Calculated properties

## grain boundary diffusion of Cd along the Σ5 (310)[001] symmetric tilt grain boundary in fcc Cu
RPBE results
remark: the same calculation in r2SCAN missed its lab check
segregation energy from the Cu lattice interior, most stable bulk site as reference (negative = stable segregation): -0.88 eV